monoclinic WMoO6 (Pm) by perturbation theory for phonon-assisted absorption (PBEsol, moved to HSE06's band edges) => phonon-assisted absorption coefficient just above the gap 362.9 per cm, phonon-assisted absorption coefficient 0.2 eV above the gap at 10 K 220.0 per cm